Computed values

r2SCAN predicts that Sc$_7$O$_8$ (space group Fm$\bar{3}$m) (spin-orbit: if heavy) has a r2SCAN electron-phonon resistivity at 300 K in the lowest-resistivity direction, including any SOC correction of 33.54 μΩ-cm, a ratio of worst-direction to best-direction resistivity in r2SCAN, after any SOC correction of 1.00, a r2SCAN Ziman electron-phonon resistivity at 77 K, SOC-corrected where applicable of 2.45 μΩ-cm, a temperature coefficient of the phonon-limited resistivity at 300 K (r2SCAN, with any spin-orbit correction) of 0.423 % per K, a Drude relaxation time at 300 K (r2SCAN, with any spin-orbit correction) of 6.8 fs and a ħω_p (r2SCAN, incl. any SOC correction) of 4.63 eV.

r2SCAN gives Y$_3$Cu$_2$Al$_7$ (space group R$\bar{3}$m) a r2SCAN electron-phonon resistivity at 300 K in the lowest-resistivity direction, including any SOC correction of 20.32 μΩ-cm.

r2SCAN predicts that TiBeSi (space group P6$_3$/mmc) (spin-orbit: if heavy) has a r2SCAN electron-phonon resistivity at 300 K in the lowest-resistivity direction, including any SOC correction of 10.58 μΩ-cm, a ratio of worst-direction to best-direction resistivity in r2SCAN, after any SOC correction of 1.42, a r2SCAN Ziman electron-phonon resistivity at 77 K, SOC-corrected where applicable of 0.97 μΩ-cm, a temperature coefficient of the phonon-limited resistivity at 300 K (r2SCAN, with any spin-orbit correction) of 0.436 % per K, a Drude relaxation time at 300 K (r2SCAN, with any spin-orbit correction) of 32.7 fs and a ħω_p (r2SCAN, incl. any SOC correction) of 3.37 eV.

r2SCAN predicts that Pd2AgZn (space group I4/mmm) (spin-orbit: if heavy) (remark: relaxed again into space group Fm-3m) has a r2SCAN electron-phonon resistivity at 300 K in the lowest-resistivity direction, including any SOC correction of 3.24 μΩ-cm, a ratio of worst-direction to best-direction resistivity in r2SCAN, after any SOC correction of 1.00, a r2SCAN Ziman electron-phonon resistivity at 77 K, SOC-corrected where applicable of 0.63 μΩ-cm, a temperature coefficient of the phonon-limited resistivity at 300 K (r2SCAN, with any spin-orbit correction) of 0.349 % per K, a Drude scattering time τ at 300 K of 43.2 fs and a ħω_p (r²SCAN) of 5.91 eV.

r2SCAN gives Nb$_5$SeS$_4$ (space group P$\bar{6}$m2) (spin-orbit: if heavy) a r2SCAN electron-phonon resistivity at 300 K in the lowest-resistivity direction, including any SOC correction of 21.62 μΩ-cm, a ratio of worst-direction to best-direction resistivity in r2SCAN, after any SOC correction of 1.43, a r2SCAN Ziman electron-phonon resistivity at 77 K, SOC-corrected where applicable of 3.45 μΩ-cm, a temperature coefficient of the phonon-limited resistivity at 300 K (r2SCAN, with any spin-orbit correction) of 0.381 % per K, a Drude relaxation time at 300 K (r2SCAN, with any spin-orbit correction) of 6.4 fs and a ħω_p (r2SCAN, incl. any SOC correction) of 5.32 eV.

r2SCAN predicts that Zr$_3$Si$_2$ (space group P4/mbm) (spin-orbit: if heavy) has a r2SCAN electron-phonon resistivity at 300 K in the lowest-resistivity direction, including any SOC correction of 31.50 μΩ-cm, a ratio of worst-direction to best-direction resistivity in r2SCAN, after any SOC correction of 1.15, a r2SCAN Ziman electron-phonon resistivity at 77 K, SOC-corrected where applicable of 4.19 μΩ-cm, a temperature coefficient of the phonon-limited resistivity at 300 K (r2SCAN, with any spin-orbit correction) of 0.382 % per K, a Drude relaxation time at 300 K (r2SCAN, with any spin-orbit correction) of 11.2 fs and a ħω_p (r2SCAN, incl. any SOC correction) of 3.55 eV.

r2SCAN predicts that ScNb$_3$Tc$_2$Ru$_2$H (space group P4/mmm) (spin-orbit: if heavy) has a r2SCAN electron-phonon resistivity at 300 K in the lowest-resistivity direction, including any SOC correction of 24.77 μΩ-cm, a ratio of worst-direction to best-direction resistivity in r2SCAN, after any SOC correction of 1.93, a r2SCAN Ziman electron-phonon resistivity at 77 K, SOC-corrected where applicable of 3.66 μΩ-cm, a temperature coefficient of the phonon-limited resistivity at 300 K (r2SCAN, with any spin-orbit correction) of 0.376 % per K, a Drude scattering time τ at 300 K of 12.1 fs and a ħω_p (r²SCAN) of 3.70 eV.

r2SCAN gives CoNiBe$_2$ (space group P4/mmm) a r2SCAN electron-phonon resistivity at 300 K in the lowest-resistivity direction, including any SOC correction of 4.51 μΩ-cm.

r2SCAN gives Al$_2$B$_3$ (space group R$\bar{3}$m) (spin-orbit: if heavy) a r2SCAN electron-phonon resistivity at 300 K in the lowest-resistivity direction, including any SOC correction of 5.34 μΩ-cm, a ratio of worst-direction to best-direction resistivity in r2SCAN, after any SOC correction of 1.38, a r2SCAN Ziman electron-phonon resistivity at 77 K, SOC-corrected where applicable of 0.34 μΩ-cm, a temperature coefficient of the phonon-limited resistivity at 300 K (r2SCAN, with any spin-orbit correction) of 0.488 % per K, a Drude relaxation time at 300 K (r2SCAN, with any spin-orbit correction) of 11.3 fs and a ħω_p (r2SCAN, incl. any SOC correction) of 8.60 eV.

r2SCAN predicts that Ti$_4$BCS$_2$ (space group P$\bar{3}$m1) (spin-orbit: if heavy) has a r2SCAN electron-phonon resistivity at 300 K in the lowest-resistivity direction, including any SOC correction of 24.02 μΩ-cm, a ratio of worst-direction to best-direction resistivity in r2SCAN, after any SOC correction of 2.07, a resistivity due to phonon scattering at 77 K, calculated with Ziman's formula of 1.63 μΩ-cm, a temperature coefficient of the phonon-limited resistivity at 300 K (r2SCAN, with any spin-orbit correction) of 0.460 % per K, a Drude relaxation time at 300 K (r2SCAN, with any spin-orbit correction) of 16.5 fs and a ħω_p (r2SCAN, incl. any SOC correction) of 3.19 eV.

r2SCAN gives Mg2Al7O (space group R-3m) (spin-orbit: if heavy) a r2SCAN electron-phonon resistivity at 300 K in the lowest-resistivity direction, including any SOC correction of 5.10 μΩ-cm, a ratio of worst-direction to best-direction resistivity in r2SCAN, after any SOC correction of 10.45, a r2SCAN Ziman electron-phonon resistivity at 77 K, SOC-corrected where applicable of 0.76 μΩ-cm, a temperature coefficient of the phonon-limited resistivity at 300 K (r2SCAN, with any spin-orbit correction) of 0.394 % per K, a Drude relaxation time at 300 K (r2SCAN, with any spin-orbit correction) of 12.5 fs and a ħω_p (r2SCAN, incl. any SOC correction) of 7.32 eV.

r2SCAN predicts that Sc$_3$InN$_2$ (space group P6$_3$/mmc) has a r2SCAN electron-phonon resistivity at 300 K in the lowest-resistivity direction, including any SOC correction of 12.21 μΩ-cm and a weight resistivity due to phonon scattering (T = 300 K) of 90.1 μΩ cm g/cm³.

r2SCAN predicts that Pd$_2$AgCd (space group I4/mmm) (spin-orbit: if heavy) has a r2SCAN electron-phonon resistivity at 300 K in the lowest-resistivity direction, including any SOC correction of 1.72 μΩ-cm, a ratio of worst-direction to best-direction resistivity in r2SCAN, after any SOC correction of 1.44, a r2SCAN Ziman electron-phonon resistivity at 77 K, SOC-corrected where applicable of 0.41 μΩ-cm, a temperature coefficient of the phonon-limited resistivity at 300 K (r2SCAN, with any spin-orbit correction) of 0.350 % per K, a Drude scattering time τ at 300 K of 49.7 fs and a ħω_p (r²SCAN) of 6.74 eV.

r2SCAN gives CsCl-type CaPd (space group Pm$\bar{3}$m) (spin-orbit: if heavy) a r2SCAN electron-phonon resistivity at 300 K in the lowest-resistivity direction, including any SOC correction of 7.29 μΩ-cm, a ratio of worst-direction to best-direction resistivity in r2SCAN, after any SOC correction of 1.00, a r2SCAN Ziman electron-phonon resistivity at 77 K, SOC-corrected where applicable of 1.54 μΩ-cm, a temperature coefficient of the phonon-limited resistivity at 300 K (r2SCAN, with any spin-orbit correction) of 0.345 % per K, a Drude scattering time τ at 300 K of 29.0 fs and a ħω_p (r²SCAN) of 4.81 eV.

r2SCAN gives Li$_3$Co$_4$Si$_8$ (space group Pm$\bar{3}$m) (spin-orbit: if heavy) a r2SCAN electron-phonon resistivity at 300 K in the lowest-resistivity direction, including any SOC correction of 9.62 μΩ-cm, a ratio of worst-direction to best-direction resistivity in r2SCAN, after any SOC correction of 1.00, a r2SCAN Ziman electron-phonon resistivity at 77 K, SOC-corrected where applicable of 0.85 μΩ-cm, a temperature coefficient of the phonon-limited resistivity at 300 K (r2SCAN, with any spin-orbit correction) of 0.416 % per K, a Drude relaxation time at 300 K (r2SCAN, with any spin-orbit correction) of 29.4 fs and a ħω_p (r2SCAN, incl. any SOC correction) of 4.16 eV.

r2SCAN gives GeB5As4 (space group I-4) (spin-orbit: if heavy) a r2SCAN electron-phonon resistivity at 300 K in the lowest-resistivity direction, including any SOC correction of 15.28 μΩ-cm, a ratio of worst-direction to best-direction resistivity in r2SCAN, after any SOC correction of 1.02, a r2SCAN Ziman electron-phonon resistivity at 77 K, SOC-corrected where applicable of 1.03 μΩ-cm, a phonon-limited TCR at 300 K of 0.552 % per K, a Drude relaxation time at 300 K (r2SCAN, with any spin-orbit correction) of 15.8 fs and a ħω_p (r2SCAN, incl. any SOC correction) of 4.46 eV.

r2SCAN gives Mg$_3$AlO$_2$ (space group P6$_3$/mmc) (spin-orbit: if heavy) a r2SCAN electron-phonon resistivity at 300 K in the lowest-resistivity direction, including any SOC correction of 5.91 μΩ-cm, a ratio of worst-direction to best-direction resistivity in r2SCAN, after any SOC correction of 70.71, a r2SCAN Ziman electron-phonon resistivity at 77 K, SOC-corrected where applicable of 0.86 μΩ-cm, a temperature coefficient of the phonon-limited resistivity at 300 K (r2SCAN, with any spin-orbit correction) of 0.399 % per K, a Drude relaxation time at 300 K (r2SCAN, with any spin-orbit correction) of 16.1 fs and a ħω_p (r2SCAN, incl. any SOC correction) of 5.87 eV.

r2SCAN predicts that Zr3NbBe2B6 (space group P6/mmm) (spin-orbit: if heavy) has a r2SCAN electron-phonon resistivity at 300 K in the lowest-resistivity direction, including any SOC correction of 10.17 μΩ-cm, a ratio of worst-direction to best-direction resistivity in r2SCAN, after any SOC correction of 1.12, a r2SCAN Ziman electron-phonon resistivity at 77 K, SOC-corrected where applicable of 0.66 μΩ-cm, a phonon-limited TCR at 300 K of 0.485 % per K, a Drude relaxation time at 300 K (r2SCAN, with any spin-orbit correction) of 23.0 fs and a ħω_p (r2SCAN, incl. any SOC correction) of 4.49 eV.

r2SCAN predicts that lithium-intercalated graphite (LiC$_6$) (spin-orbit: if heavy) has a r2SCAN electron-phonon resistivity at 300 K in the lowest-resistivity direction, including any SOC correction of 2.31 μΩ-cm, a ratio of worst-direction to best-direction resistivity in r2SCAN, after any SOC correction of 7.68, a r2SCAN Ziman electron-phonon resistivity at 77 K, SOC-corrected where applicable of 0.20 μΩ-cm, a phonon-limited TCR at 300 K of 0.673 % per K, a Drude relaxation time at 300 K (r2SCAN, with any spin-orbit correction) of 43.2 fs and a ħω_p (r2SCAN, incl. any SOC correction) of 5.90 eV.

r2SCAN gives V$_9$CON$_7$ (space group P$\bar{6}$m2) (spin-orbit: if heavy) a r2SCAN electron-phonon resistivity at 300 K in the lowest-resistivity direction, including any SOC correction of 21.90 μΩ-cm, a ratio of worst-direction to best-direction resistivity in r2SCAN, after any SOC correction of 1.07, a r2SCAN Ziman electron-phonon resistivity at 77 K, SOC-corrected where applicable of 0.73 μΩ-cm, a phonon-limited TCR at 300 K of 0.568 % per K, a Drude relaxation time at 300 K (r2SCAN, with any spin-orbit correction) of 91.0 fs and a ħω_p (r2SCAN, incl. any SOC correction) of 1.55 eV.

r2SCAN gives Ni5PdS4 (space group C2) (spin-orbit: if heavy) a r2SCAN electron-phonon resistivity at 300 K in the lowest-resistivity direction, including any SOC correction of 34.19 μΩ-cm, a ratio of worst-direction to best-direction resistivity in r2SCAN, after any SOC correction of 1.35, a resistivity due to phonon scattering at 77 K, calculated with Ziman's formula of 4.43 μΩ-cm, a temperature coefficient of the phonon-limited resistivity at 300 K (r2SCAN, with any spin-orbit correction) of 0.390 % per K, a Drude relaxation time at 300 K (r2SCAN, with any spin-orbit correction) of 27.7 fs and a ħω_p (r2SCAN, incl. any SOC correction) of 2.14 eV.

r2SCAN predicts that Ti$_2$SiC (space group P6$_3$/mmc) (spin-orbit: if heavy) has a r2SCAN electron-phonon resistivity at 300 K in the lowest-resistivity direction, including any SOC correction of 16.99 μΩ-cm, a ratio of worst-direction to best-direction resistivity in r2SCAN, after any SOC correction of 1.12, a resistivity due to phonon scattering at 77 K, calculated with Ziman's formula of 1.91 μΩ-cm, a temperature coefficient of the phonon-limited resistivity at 300 K (r2SCAN, with any spin-orbit correction) of 0.413 % per K, a Drude relaxation time at 300 K (r2SCAN, with any spin-orbit correction) of 12.3 fs and a ħω_p (r2SCAN, incl. any SOC correction) of 4.74 eV.

r2SCAN predicts that CoBe4 (space group I4/m) (spin-orbit: if heavy) has a r2SCAN electron-phonon resistivity at 300 K in the lowest-resistivity direction, including any SOC correction of 23.79 μΩ-cm, a ratio of worst-direction to best-direction resistivity in r2SCAN, after any SOC correction of 1.08, a r2SCAN Ziman electron-phonon resistivity at 77 K, SOC-corrected where applicable of 2.06 μΩ-cm, a temperature coefficient of the phonon-limited resistivity at 300 K (r2SCAN, with any spin-orbit correction) of 0.450 % per K, a Drude relaxation time at 300 K (r2SCAN, with any spin-orbit correction) of 10.1 fs and a ħω_p (r2SCAN, incl. any SOC correction) of 4.47 eV.

r2SCAN gives Li$_5$B$_4$ (space group P$\bar{3}$m1) (spin-orbit: if heavy) a r2SCAN electron-phonon resistivity at 300 K in the lowest-resistivity direction, including any SOC correction of 10.00 μΩ-cm, a ratio of worst-direction to best-direction resistivity in r2SCAN, after any SOC correction of 5.12, a resistivity due to phonon scattering at 77 K, calculated with Ziman's formula of 0.82 μΩ-cm, a temperature coefficient of the phonon-limited resistivity at 300 K (r2SCAN, with any spin-orbit correction) of 0.548 % per K, a Drude relaxation time at 300 K (r2SCAN, with any spin-orbit correction) of 16.2 fs and a ħω_p (r2SCAN, incl. any SOC correction) of 4.70 eV.

r2SCAN predicts that ScGa$_2$Al (space group P4/mmm) (spin-orbit: if heavy) has a r2SCAN electron-phonon resistivity at 300 K in the lowest-resistivity direction, including any SOC correction of 10.49 μΩ-cm, a ratio of worst-direction to best-direction resistivity in r2SCAN, after any SOC correction of 1.02, a r2SCAN Ziman electron-phonon resistivity at 77 K, SOC-corrected where applicable of 1.36 μΩ-cm, a temperature coefficient of the phonon-limited resistivity at 300 K (r2SCAN, with any spin-orbit correction) of 0.376 % per K, a Drude relaxation time at 300 K (r2SCAN, with any spin-orbit correction) of 11.1 fs and a ħω_p (r2SCAN, incl. any SOC correction) of 6.47 eV.

r2SCAN predicts that ScZrN$_2$ (space group R$\bar{3}$m) (spin-orbit: if heavy) has a r2SCAN electron-phonon resistivity at 300 K in the lowest-resistivity direction, including any SOC correction of 13.16 μΩ-cm, a ratio of worst-direction to best-direction resistivity in r2SCAN, after any SOC correction of 1.07, a resistivity due to phonon scattering at 77 K, calculated with Ziman's formula of 0.74 μΩ-cm, a temperature coefficient of the phonon-limited resistivity at 300 K (r2SCAN, with any spin-orbit correction) of 0.475 % per K, a Drude relaxation time at 300 K (r2SCAN, with any spin-orbit correction) of 8.5 fs and a ħω_p (r2SCAN, incl. any SOC correction) of 6.55 eV.

r2SCAN gives YZr$_2$B$_6$ (space group P6/mmm) (spin-orbit: if heavy) a r2SCAN electron-phonon resistivity at 300 K in the lowest-resistivity direction, including any SOC correction of 7.46 μΩ-cm, a ratio of worst-direction to best-direction resistivity in r2SCAN, after any SOC correction of 1.24, a r2SCAN Ziman electron-phonon resistivity at 77 K, SOC-corrected where applicable of 0.42 μΩ-cm, a temperature coefficient of the phonon-limited resistivity at 300 K (r2SCAN, with any spin-orbit correction) of 0.506 % per K, a Drude scattering time τ at 300 K of 23.9 fs and a ħω_p (r²SCAN) of 5.07 eV.

r2SCAN predicts that Li$_3$Pd$_4$Al (space group Im$\bar{3}$m) (spin-orbit: if heavy) has a r2SCAN electron-phonon resistivity at 300 K in the lowest-resistivity direction, including any SOC correction of 6.18 μΩ-cm, a ratio of worst-direction to best-direction resistivity in r2SCAN, after any SOC correction of 1.00, a r2SCAN Ziman electron-phonon resistivity at 77 K, SOC-corrected where applicable of 1.00 μΩ-cm, a temperature coefficient of the phonon-limited resistivity at 300 K (r2SCAN, with any spin-orbit correction) of 0.374 % per K, a Drude relaxation time at 300 K (r2SCAN, with any spin-orbit correction) of 21.5 fs and a ħω_p (r2SCAN, incl. any SOC correction) of 6.07 eV.

r2SCAN gives TiSiAs (space group P4/nmm) (spin-orbit: if heavy) a r2SCAN electron-phonon resistivity at 300 K in the lowest-resistivity direction, including any SOC correction of 16.43 μΩ-cm, a ratio of worst-direction to best-direction resistivity in r2SCAN, after any SOC correction of 4.65, a r2SCAN Ziman electron-phonon resistivity at 77 K, SOC-corrected where applicable of 2.58 μΩ-cm, a temperature coefficient of the phonon-limited resistivity at 300 K (r2SCAN, with any spin-orbit correction) of 0.389 % per K, a Drude relaxation time at 300 K (r2SCAN, with any spin-orbit correction) of 10.1 fs and a ħω_p (r2SCAN, incl. any SOC correction) of 4.66 eV.

r2SCAN predicts that Co2Be11 (space group I-43m) (spin-orbit: if heavy) has a r2SCAN electron-phonon resistivity at 300 K in the lowest-resistivity direction, including any SOC correction of 33.83 μΩ-cm, a ratio of worst-direction to best-direction resistivity in r2SCAN, after any SOC correction of 1.00, a r2SCAN Ziman electron-phonon resistivity at 77 K, SOC-corrected where applicable of 2.53 μΩ-cm, a phonon-limited TCR at 300 K of 0.461 % per K, a Drude relaxation time at 300 K (r2SCAN, with any spin-orbit correction) of 11.1 fs and a ħω_p (r2SCAN, incl. any SOC correction) of 3.61 eV.

r2SCAN predicts that Sc2ZnB6 (space group P6/mmm) (spin-orbit: if heavy) has a r2SCAN electron-phonon resistivity at 300 K in the lowest-resistivity direction, including any SOC correction of 8.91 μΩ-cm, a ratio of worst-direction to best-direction resistivity in r2SCAN, after any SOC correction of 4.92, a r2SCAN Ziman electron-phonon resistivity at 77 K, SOC-corrected where applicable of 0.93 μΩ-cm, a phonon-limited TCR at 300 K of 0.554 % per K, a Drude relaxation time at 300 K (r2SCAN, with any spin-orbit correction) of 16.0 fs and a ħω_p (r2SCAN, incl. any SOC correction) of 4.01 eV.

r2SCAN predicts that MgCuZn (space group Imma) (spin-orbit: if heavy) has a r2SCAN electron-phonon resistivity at 300 K in the lowest-resistivity direction, including any SOC correction of 4.83 μΩ-cm, a ratio of worst-direction to best-direction resistivity in r2SCAN, after any SOC correction of 1.16, a r2SCAN Ziman electron-phonon resistivity at 77 K, SOC-corrected where applicable of 0.76 μΩ-cm, a temperature coefficient of the phonon-limited resistivity at 300 K (r2SCAN, with any spin-orbit correction) of 0.366 % per K, a Drude relaxation time at 300 K (r2SCAN, with any spin-orbit correction) of 22.0 fs and a ħω_p (r2SCAN, incl. any SOC correction) of 6.56 eV.